Computed values

r2SCAN+U predicts that a chemically disordered alloy of W₀.₂₅Rh₀.₇₅O₂ (P4₂/mnm) has a mean nearest neighbour distances (W–O) of 1.95 Å and a mean nearest neighbour distances (Rh–O) of 2.00 Å.
r2SCAN+rVV10 with HSE06 band edges predicts that N on S's site in Ag2HgGeTe2S2 (C2) has a unpaired electrons (charge 0) of 1 and a unpaired electrons (charge -1) of 0.00.
DFT-r2SCAN gives the (101) surface of Cs2CrO4 (Pnma) (ending in 2 O over Cs) a filled surface states above valence top of 0.62 eV, an empty surface states below conduction bottom of 0.13 eV and a tensile surface stress averaged over directions of 0.1 N/m.
DFT-r2SCAN gives the (101) surface of TaNi2 (I4/mmm) (ending in Ni over Ta) a tensile surface stress averaged over directions of 2.5 N/m.